DFT results

Compound; Symmetry; System; Theory; Remark; Result
CdLi₂GeSe₂Te₂; C2; -; r2SCAN meta-GGA; doubtful: it includes the strain energy of another functional's geometry; formation energy from the elements -0.75 eV/atom
SrB₂PtO₆; R3̄; P = 8 GPa; PET-MAD-S 1.6 (machine-learned potential); -; volume 10.9 Å³ per atom